First-principles data

Crystal & Space group & Functional & Intraband plasma frequency [eV] & rms band velocity at the Fermi level [×10⁵ m/s] & Product of resistivity and mean free path [×10⁻¹⁶ Ω m²] & Lowest plasma frequency ωp [eV] & Maximum plasma frequency [eV] & Resistivity–mean free path product along the best axis [×10⁻¹⁶ Ω m²] \\
\hline
Sr₂Pd₆PTe & Pmmn & r2SCAN & 2.94 & 4.51 & 27.9 & 1.76 & 3.47 & 20.8 \\